DFT results

r2SCAN predicts that V substituting for Si at the (0001) single Shockley-type stacking fault, (4,2) in Zhdanov notation, in hexagonal silicon carbide [No. 186] (6H polytype, Zhdanov notation read towards the Si face, charge state +1) (remark: not checked against measurements) has a dopant segregation energy at the site closest to the fault plane, taken from the side of the polar fault with the lower dopant energy, negative values meaning segregation is favored of 0.034 eV and a dopant segregation energy at the most favorable site near the fault, taken from the side of the polar fault with the lower dopant energy, negative values meaning segregation is favored of 0.011 eV. r2SCAN+rVV10 predicts that the reaction NH3(g) + CH3* → NH2* + CH4(g) (exchange with a surface group; the molecule's H atom bonds to the surface group's C atom, and the rest of the molecule stays on the surface) at a surface Ga atom on otherwise H-passivated GaN(0001) slab in which one Sc replaces the nearest like top-layer atom not bonded to the reactive site (75% H coverage of the top-layer atoms, H bonded to a neighbouring Ga, lateral cell area 1.05 nm²) (remark: not checked against measurements; the surface rearranged as it relaxed) has an adsorption energy before reaction (negative if bound) of -1.06 eV, an energy change on going from the separated reactants to the separated products of 0.22 eV and a reaction energy ΔE, separated reactants → adsorbed products (before desorption) of 0.34 eV. r2SCAN+rVV10 predicts that the reaction O-H* + Mo(cht)(CO)3 → O-Mo(CO)3(cht·H)* (Mo(cht)(CO)3 = tricarbonyl(cycloheptatriene)molybdenum) on TiN(111) terminated by a full O overlayer where the next N plane would sit, with one H per three O (surface cell area 0.93 nm²) (remark: crowded by its periodic images) has a H–C separation at the saddle point for the bond that forms of 1.37 Å, a Mo–O separation at the saddle point for the bond that forms of 2.31 Å, an O–H separation at the saddle point for the bond that breaks of 1.21 Å, a lower bound on the magnitude of the imaginary vibrational frequency at the transition state of 1275 cm-1 and a zero-point energy difference between the transition state and the separated reactants of -0.16 eV. transition-state theory on optB88-vdW//r2SCAN+rVV10 predicts that the reaction HfI4 → HfI3* + I* at a full inhibitor layer of acetylacetone (enol) (bound by Hacac → C5H7O2* + ½ H2; 2.5 per nm²) on clean Ru(0001) (cell footprint 1.57 nm², gas pressure set to 10 Pa) (remark: not checked against measurements; from a constrained structure, not a true saddle; the inhibitors move aside, over an unknown barrier; with estimated vibrations) has a log10 of the forward turnover frequency in s⁻¹ at 250 °C, neglecting the reverse reaction of 3.9. DD-PBE0 gives F_i defect in amorphous In-Ga oxide, cation ratio In:Ga = 3:1 (site where it relaxes to a fluoride ion in the -1 charge state, d(F–Ga) = 2.02 Å, d(F–In) = 2.40, 2.43 Å, EF = EC, μ_F = ½E(F₂)) (remark: a learned potential made the glass; not checked against measurements; one site in one model) a formation energy of the defect in the -1 charge state of -2.78 eV. transition-state theory on HSE06-D3(BJ)//r2SCAN+rVV10 with a ωB97M-V cluster correction gives the reaction Cl* + H* → HCl(g) (recombinative desorption) with one atom from each of two neighbouring top atoms that aren't dimerised (GeH-Cl and GeH-H) on otherwise H-covered Ge(001)-2×1 under −1.5% in-plane strain (2.48 nm² supercell) (remark: r2SCAN+rVV10 missed its lab check on barriers; a lower path may exist) a log10(k/s⁻¹) at 300 °C of -5.9, a log10(k/s⁻¹) at 400 °C of -3.0 and a log10(k/s⁻¹) at 500 °C of -0.9. CCSD(T)//ωB97X-D3(BJ) predicts that the gas-phase dissociative ionization e⁻ + Ge(vinyl) → Ge⁺ + C2H3 + 2 e⁻ (remark: not checked against measurements) has a thermodynamic threshold (T = 0 K) of 10.78 eV. HSE06 on r2SCAN geometries gives a Ga atom (neighbours O at 1.84, 1.84, 1.89, 1.98 and 2.15 Å; nearest metal Zn at 3.03 Å; 2.56 Å from the defect) at interstitial H (charge +1; as a hydroxyl; nearest metals Zn at 2.4 Å, Ga at 2.6 Å, Ga at 2.6 Å, In at 3.1 Å and Zn at 3.2 Å) in amorphous InGaZnO4 of low density (5.53 g/cm³) (remark: such values missed their lab check; a learned potential made the glass) a ⁷¹Ga QCC (C_Q) of -22.0 MHz and an EFG asymmetry parameter η of 0.88.